Computed values

## a-InGaO (In:Ga = 2:1), O atom (bonded to 2 In and 1 Ga; 3.66 Å from the defect) at an O vacancy (charge +2; the missing O was bonded to 3 In and 1 Ga; nearest metals Ga at 1.8 Å, In at 2.1 Å, In at 2.1 Å, In at 2.6 Å and Ga at 3.8 Å)
DFT (r2SCAN) results
remark: such values missed their lab check; a learned potential made the glass; includes a lasting rearrangement of the glass
nuclear quadrupole coupling constant C_Q of ¹⁷O: 5.51 MHz
quadrupole asymmetry parameter η: 0.53

## α-quartz SiO2 (space group No. 154), Tc_Si, total magnetization (μB): 4 for q = -1, 3 for q = -2
DD-r²SCAN results
E(−/2−) - E_VBM: 9.01 eV
E_CBM - E(−/2−): 1.57 eV

## amorphous Ta2O5 with 4.7 OH per nm², surface O atom (bonded to H and Ta, and to Al of the adsorbate; 1.0 Å below the adsorbate-free surface's top heavy atom) beside the adsorbed product of the step O-H* + AlMe2(OiPr) → O-AlMe(OiPr)* + CH4, coverage 0.79 per nm²
r²SCAN ΔSCF on r²SCAN+rVV10 geometries results
remark: its lab check passed, but had no case like this; one small patch, and a learned potential made the glass; the surface is metastable, as it has a lower form; the product may have lower forms
O 1s BE (vs. E_vac of the adsorbate-free surface, one-point calibration to experiment): 536.99 eV
oxygen 1s core-electron binding energy shift (ΔCEBE) from the same level in the substrate: 1.75 eV
O 1s core-level shift excluding final-state screening, relative to the same line of the substrate: 0.38 eV
O 1s final-state shift vs. the substrate line: 1.37 eV

## HfHCl3 + BH3 → HfH2Cl2 + BH2Cl (gas-phase ligand exchange)
r²SCAN-D4//ωB97X-D3(BJ) results
remark: not checked against measurements
enthalpy of reaction at 298 K: 114.2 kJ mol⁻¹

## wurtzite GaN (space group P63mc), B on Ga's site next to a vacancy of N, charge +3, Cs symmetry, local vibrational mode: the 7th highest of 9, in a phonon gap
DFT (r2SCAN) results
remark: its lab check passed, but had no case like this
harmonic wavenumber ν̃: 425 1/cm
mode wavenumber in the harmonic approximation (defect B as B-10 rather than B-11): 428 1/cm

## beta-Si3N4 (space group No. 176), Ir_i, charge +1, spin 1, about S6 symmetry, nucleus: Si with 4 N at 1.72 to 1.76 Å, 3.47 Å from the atom with the most spin, mean of 6 alike
DD-PBE0 on HSE06 geometries results
local spin population from Voronoi analysis: 0.002 electrons

## Cu (space group Fm-3m), cleavage through a sheet of Cr on Cu sites in the (100) plane, 3.92 Cr per nm² or 1 per 4 primitive cells of the plane, neutral cell, cut between atomic planes 1.79 Å apart
DFT (r2SCAN) results
largest magnetic moment on any atom after rigid separation by 2.2 Å: 3.48 Bohr magnetons
maximum local magnetic moment at large rigid separation: 3.49 Bohr magnetons

## gas-phase ligand-exchange TS for WBr5 + SiH2Cl2 → WBr4Cl + SiH2BrCl, on the doublet surface
ωB97X-D3(BJ) results
r_Si–Br (forming bond): 2.54 Å
Mayer bond order between the bond-forming Si and Br atoms: 0.62

## protolytic ligand substitution of Co(CH2CHCH2)(CO)3(g) with (CH3)2NNH2(g) that produces Co(CH3N(CH3)NH)(CO)3(g) and releases CH3CHCH2(g)
ωB97M-V//ωB97X-D3(BJ) results
transmission coefficient κ (Eckart tunneling, highest TS, 100 °C): 5.8
transmission coefficient κ (Eckart tunneling, highest TS, 200 °C): 2.7
transmission coefficient κ (Eckart tunneling, highest TS, 300 °C): 1.9
transmission coefficient κ (Eckart tunneling, highest TS, 400 °C): 1.6

## AlAs (space group No. 216), Al-site Be in the core of the 30° Al-core Shockley partial, Burgers vector 1/6⟨112⟩, line along ⟨110⟩, glide plane (111), core structure: glide set, with its core atoms paired along the line, one defect per 16.1 Å of line
HSE06 on r²SCAN geometries results
remark: the same calculation in r2SCAN missed its lab check in Si; includes the potential of a charged line, which depends on the cell
binding energy to the dislocation (positive = attractive) for a mid-gap Fermi level, charge state +1 at the core and -1 in the bulk: 0.76 eV
defect–dislocation binding energy for q = -1, positive for attraction: -0.11 eV

## wet-etch step in which H3PO4 in water breaks the Si-O bond of the SiO2 cluster model Si(OH)2F-OSi(OH)3, associative path, 1 extra explicit water, 1 M etchant
LC-ωPBE-D3(BJ)/SMD//B3LYP-D4 results
remark: this method missed its lab check
largest free energy barrier at 25 °C measured from the reactants or any preceding minimum: 53.8 kJ mol⁻¹
log₁₀(k_TST/s⁻¹) per bond (25 °C, [etchant] = 1 M): 3.4

## pristine TiN(100), C atom (in C4H12HfN2; bonded to 3 H and N; C-N 1.46 Å; one of 3 alike) of the adsorbed product of the step Hf(NMe2)3* → Hf(NMe2)2* + NMe2* (earlier: Hf(NMe2)4 dissociates at its bond to NMe2), surface concentration Γ = 0.86 nm⁻²
RPBE ΔSCF on r²SCAN+rVV10 geometries results
remark: not checked against measurements; the program warned about the relaxation's electronic state; the product may have lower forms
core-level C 1s binding-energy shift (relative to C bonded to 3 H and N in gaseous Hf(NMe2)4, a mean over 8 such atoms, after adding the adsorbate-free surface's work function): -1.88 eV

## CoSi2 (space group No. 225), zinc impurity atoms dissolved, chemical-potential range limited by precipitation of the pure elements or by vacancies forming spontaneously, without other compounds as competing phases
optB86b-vdW on r²SCAN geometries results
remark: not checked against measurements
activation energy for interstitial diffusion at equilibrium under Co-rich conditions, referenced to the most stable site: 3.71 eV
activation energy for interstitial diffusion at equilibrium under Si-rich conditions, referenced to the most stable site: 3.35 eV

## amorphous indium gallium tin oxide (In:Ga:Sn = 4:1:1 in atomic ratio) with interstitial hydrogen, averaged across sites
DD-PBE0 + transition-state theory with r²SCAN prefactors results
remark: a learned potential made the glass; not checked against measurements
log10 proton hopping rate [s⁻¹], lowest-Ea jump to a neighboring O, charge +1, 100 °C: 3.2
log10 proton hopping rate [s⁻¹], lowest-Ea jump to a neighboring O, charge +1, 250 °C: 6.0
log10 proton hopping rate [s⁻¹], lowest-Ea jump to a neighboring O, charge +1, 400 °C: 7.6

## AlH3(N(CH3)3) adsorbed on Al/Sc-terminated Al3Sc(111) precovered with 3.0 (Cp) per nm², surface cell area 2.03 nm²
optB88-vdW//rev-vdW-DF2 results
remark: the same calculation in rev-vdW-DF2 missed its lab check on clean surfaces; the surface itself rearranges; may include a further rebuilding of the surface
adsorption energy E_ads (negative = bound): -1.40 eV

## ZrC (space group Fm-3m), Sn migration by the vacancy mechanism, on C's site, paired with a vacancy of C, rich limits set by the pure elements or spontaneous vacancies, ignoring other compounds
PBEsol on r²SCAN geometries results
remark: the same calculation in r2SCAN missed its lab check; diffusion in real samples may be far faster
activation energy of diffusion with equilibrium vacancies, Zr-rich: 2.88 eV
activation energy of diffusion with equilibrium vacancies, C-rich: 3.85 eV